Simulation summary

Crystal  Symmetry  System  Functional  Remark  Result
amorphous In-Ga-Zn-O (In:Ga:Zn = 3:2:1)  -  O atom (bonded to 1 In, 1 Ga and 1 Zn at 1.83 to 2.15 Å), undefected host, quenched structure no. 3  LAK on r2SCAN geometries  such values missed their lab check; a learned potential made the glass  ¹⁷O QCC (C_Q) 4.49 MHz
single Ag adatom on 3% biaxially tensile-strained Ir(111)  -  -  r2SCAN+rVV10  the program warned about an electronic state  nearest-neighbor Ir distance at the saddle point of the minimum-barrier hop 2.65 Å; height above the topmost atom of the clean surface at the saddle point of the lowest-barrier hop 2.20 Å; Bader charge at the saddle point of the lowest-barrier hop 0.24 e; size of the adatom's Hirshfeld spin moment at the activated state of the easiest hop 0.00 μ_B
Ti5Si3  P63/mcm  Cl migration by the interstitial mechanism, at the highest saddle for diffusion along [001], Cl next to 3 Ti  r2SCAN  -  minimum Cl-Ti distance 2.23 Å; distance between the Cl atom and the closest Ti site of the perfect lattice 1.86 Å; jump length λ of the chlorine atom 2.56 Å
a-InGaO (In:Ga = 1:2)  -  In atom (bonded to 5 O; 2.93 Å from the defect) at an O vacancy with one H 4.3 Å away (charge +1; as H on metal; the missing O was bonded to 1 In and 2 Ga; the metals nearest to the vacant site are Ga at 1.9 Å, In at 2.0 Å, Ga at 2.3 Å, In at 2.9 Å and Ga at 3.5 Å)  r2SCAN  not checked against measurements; a learned potential made the glass; without the cell's charged background, about 0.2 eV higher per unit of positive charge; with the core hole its sign may differ  initial-state In 1s core-level binding energy shift relative to the In average in the defect-free film 0.47 eV; initial-state indium 1s core-electron binding energy minus that of the same atom without the defect 0.32 eV
reaction of Pt(CH2CHCH2)* with O* forming Pt* and CH2CH(CH2)O* on Pt(111)  -  -  harmonic transition-state theory on RPBE//rev-vdW-DF2  the saddle has no imaginary mode on a rigid slab; the saddle is only one stage's, and another may be higher; the barrier may be too low, as DFT didn't follow the whole path; DFT didn't follow the whole path  log₁₀(k1/s⁻¹), forward step, per site with θ = 1 for each adsorbed reactant, T = 200 °C -14.8; log₁₀(k1/s⁻¹), forward step, per site with θ = 1 for each adsorbed reactant, T = 300 °C -10.1; log₁₀(k1/s⁻¹), forward step, per site with θ = 1 for each adsorbed reactant, T = 400 °C -6.9; lg(k_rev/s⁻¹) at 300 °C, site-normalised, unit coverages -3.1
otherwise unpassivated GaAs(110) surface  -  reaction Al(CH3)2* → AlCH3* + CH3(g) (desorption of a radical) at a surface As atom, surface cell area 1.35 nm²  HSE06-D3(BJ)//r2SCAN+rVV10  not checked against measurements  desorption energy 3.13 eV
BiSbTe3  P2/m  beryllium on the bismuth site, atomically ordered alloy  r2SCAN+rVV10 with HSE06 band edges + a hydrogenic model with r2SCAN's band mass  an unsure finite-size correction; spin-orbit coupling matters here, and is left out; this method missed its lab check  acceptor ionization energy (0/-) 0.00 eV; (0/-) level's depth below the conduction band minimum 0.60 eV
zirconium disilicide  Cmcm  V_Zr–B complex, 3 Si and 1 Zr around the B atom, Si of the host moved out of lattice position  r2SCAN+rVV10 on rescaled r2SCAN geometries  not checked against measurements  interstitial B–vacancy binding energy without zero-point correction (positive = attractive) 1.51 eV; vacancy trap binding energy for the boron interstitial (attraction positive, r2SCAN ZPVE included) 1.50 eV
self-trapped holes (a peroxide at charge +2) in amorphous In-Ga oxide (In:Ga = 1:5)  -  within a few Å of an O site at EV, initially d(O–Ga) = 1.85, 1.90 Å and d(O–In) = 2.23 Å  HISS  a learned potential made the glass; not checked against measurements, and a related check on crystals missed; one site in one model  (2+/0) level's depth below the conduction band minimum 2.80 eV; (2+/0) level relative to the valence band maximum 1.47 eV
a single Sb adatom on W(110), with half a layer of O in threefold hollows (2×1)  -  unreacted with the surface  PBEsol  the same calculation in r2SCAN+rVV10 missed its lab check  energy released on adsorbing a free atom from vacuum (positive if exothermic) 3.70 eV
OH- and H-passivated Si(100)-2×1 (one of each per dimer, OH lining one side of the row and H the other)  -  Cl atom (in Cl4Si2; bonded to Si; one of 4 alike) of the adsorbed product of the step O-H* + O-Si(SiCl3)Cl2* → (O)2Si(SiCl3)Cl* + HCl (earlier: Si2Cl6 binds at O-H and loses Cl as HCl; SiCl3 = trichlorosilyl), areal coverage of 0.85 per square nanometer  r2SCAN on r2SCAN+rVV10 geometries  the surface is metastable, as it has a lower form; the product may have lower forms  ground-state Bader charge of Cl -0.73 e; Bader charge on core-ionised Cl, counting the hole's positive charge 0.03 e; ΔN_Bader of the adsorbate (core-hole state minus ground state, overestimates charge transfer) 0.11; CLS_max − CLS_min for Cl 2p3/2 over like atoms (initial state) 0.21 eV
near-interfacial O_i defect in an a-HfO2/a-SiO2 stack  -  5.3 Å inside a-HfO2 from interface 1, coordinated by 2 O (q = +2) or 3 Hf (q = -2)  HSE06  one site in one model; the defect moves or rebonds away from this site; not converged with the cell's size; this method missed its lab check  +2/0 trap level above the valence band edge of amorphous HfO2 1.19 eV; depth of the (+2/0) defect level below the conduction band edge of amorphous HfO2 4.36 eV; +2/0 trap level above the valence band edge of amorphous SiO2 1.94 eV; depth of the (+2/0) defect level below the conduction band edge of amorphous SiO2 5.53 eV; 0/-2 trap level above the valence band edge of amorphous HfO2 1.80 eV; depth of the (0/-2) defect level below the conduction band edge of amorphous HfO2 3.76 eV
bare (111) slab of bixbyite-phase In2O3  -  F atom (bonded to In of the surface) of reacted ClF3 (split into ClF2 (on In and O) and F (on In)), areal coverage of 0.56 per square nanometer  r2SCAN on r2SCAN+rVV10 geometries  other products may be lower  ground-state Bader charge of F -0.68 e; Bader charge on core-ionised F, counting the hole's positive charge -0.01 e; ΔN_Bader of the adsorbate (core-hole state minus ground state, overestimates charge transfer) 0.26
hydroxyl-covered (0001) face of alpha-Al2O3 with 15.3 bridged OH groups/nm²  -  band of the Al-O stretch of OH bonded to two Al and Hf (mixed with the Al-O stretch of OH bonded to two Al; one mode per cell) at the reacting site after the step O-H* + O-Hf(OH)3* → (O)2Hf(OH)2* + H2O (earlier: HfCl4 binds at O-H and loses Cl as HCl, then H2O replaces the grafted group's Cl with OH, releasing HCl (three times)), 1.4 nm² supercell  rev-vdW-DF2  the product may have lower forms  mean length of the bonds involved in the stretch 1.847 Å
an As vacancy with added N near the interface of Al2O3 on As-terminated In0.5Ga0.5As(001)  -  1.1 Å into the In0.5Ga0.5As from interface 1, the upper As-terminated (001) face of In0.5Ga0.5As against Al2O3  HSE06  one site in one model; not checked against measurements  binding energy of N relative to a free N atom (positive if bound), charge state 0 before and after binding 5.67 eV; binding energy relative to an isolated N atom (positive if bound) with the Fermi level at the valence band maximum of In0.5Ga0.5As 4.40 eV; N removal energy referenced to the free atom at EF = (Ec + Ev)/2 of In0.5Ga0.5As (positive if bound) 4.99 eV; N binding energy relative to the gas-phase atom (positive when bound, electron chemical potential at the In0.5Ga0.5As CBM) 5.25 eV
SiO2/Si(001)  -  Si atom (bonded to 1 S at 2.18 Å and 3 Si at 2.33 to 2.41 Å; bonded to the added S; 0.8 Å into the Si from the interface) at a Si dangling bond (backed by three Si, a model of the Pb1 centre) with added S (charge +1; at the interface) in a stack  HSE06 ΔSCF  atoms' shifts narrowly missed their lab check; one small model of the interface; the frozen core made Si's shifts 12% too large in test molecules  Si 2p BE shift (zero at the mean line inside defect-free Si) 0.89 eV
Ge(111) capped by a monolayer of Br, one on each topmost Ge  -  etch step (*Ge)2GeBr2 + H2O(g) → (*Ge)GeBr2(OH) + *GeH (H2O breaking the Ge-Ge back bond; once the site has reacted with 1 Br2), surface unit cell of 1.25 nm²  RPBE//r2SCAN+rVV10  not checked against measurements; an adsorbed atom starts beneath the surface; includes the strain of a crowded layer; other bonds change too  energy change from the separated reactants to the product -3.37 eV
polar o-phase (Pca21) Hf0.5Zr0.5O2 (011) film with 8 layers of metal ions and vacuum on both sides  -  spontaneous polarization along c, Hf/Zr/Hf/Zr plane sequence, 4 H2O/37 Å² adsorbed on each face, 1 H⁺/37 Å² shifted from the + face to the − face  one-shot HSE06 on r2SCAN+rVV10 orbitals and geometries  not checked against measurements; the bare film is only metastable; some molecules are loosely bound and turn easily; sensitive to the arrangement of H  ionization potential change ΔI compared with the bare slab (bulk valence band top to vacuum level, both faces averaged) 0.21 eV
a-InZnO (In:Zn = 1:5)  -  In atom (bonded to 5 O; to 6 O without the defect; 2.39 Å from the defect) at an O vacancy holding one H (charge +1; as H on metal; the missing O was bonded to 2 In and 2 Zn; nearest metals Zn at 2.0 Å, In at 2.2 Å, Zn at 2.3 Å, In at 2.4 Å and In at 2.8 Å)  LAK on r2SCAN geometries  such values missed their lab check, which had only other elements; a learned potential made the glass  ¹¹⁵In nuclear quadrupole coupling constant (C_Q) 159 MHz
α-quartz silica  -  complex formed by magnesium on the silicon site and the lithium interstitial, charge +1, spin 1, about C2 symmetry, nucleus: Si with 4 O at 1.59 to 1.68 Å, 1.68 Å from the atom with the most spin, mean of 2 alike  PBEsol on HSE06 geometries  the ground state is unsure; the isotropic part lacks core polarization  isotropic HFCC of ²⁹Si 14.8 MHz; b(²⁹Si) (A∥ = a + 2b) -0.29 MHz
wurtzite polymorph of Al0.67Sc0.33N with P substituting for 2.08 of every 100 anions  -  zero external stress, single Al32Sc16PN47 SQS cell, lowest-lying free (unconstrained) switching path found, 48-f.u. cell  LDA  not checked against measurements  ferroelectric switching energy barrier 55.6 meV per formula unit
the reaction SiH2Cl2* → SiHCl2* + H* on Ni/Si-terminated NiSi(111) precovered with 1.9 (Cp) per nm²  -  1.54 nm² cell  harmonic transition-state theory on optB88-vdW//rev-vdW-DF2  the same calculation in rev-vdW-DF2 missed its lab check on clean surfaces' barriers; an adsorbed state may be short-lived; getting through the layer probably has a higher barrier; no saddle, as the path falls straight to the products  log10(k1/s⁻¹), forward step, T = 200 °C 10.9; log10(k1/s⁻¹), forward step, T = 300 °C 11.0; log10(k1/s⁻¹), forward step, T = 400 °C 11.0
gaseous ZnCl(iPr-amd)  -  name: chloro(N,N'-diisopropylacetamidinato)zinc  binary-encounter-Bethe (BEB) theory on Hartree-Fock orbitals with an ωB97M-V threshold  this method missed its lab check  total electron-impact ionization cross section at the peak 29.0 Å²
a-InZnO (In:Zn = 1:3)  -  Zn atom (bonded to 4 O; 3.51 Å from the defect) at an O vacancy holding one H (charge -1; as H on metal; the missing O was bonded to 1 In and 3 Zn; nearest metals Zn at 1.9 Å, Zn at 2.1 Å, Zn at 2.1 Å, In at 2.2 Å and Zn at 3.1 Å)  r2SCAN  such values missed their lab check; a learned potential made the glass; it may ionize in a larger cell; metals trap two of the electrons, and in HSE06 such forms are almost never as stable as charge +1  nuclear quadrupole coupling constant C_Q of ⁶⁷Zn 18.1 MHz; quadrupolar asymmetry parameter ηQ 0.74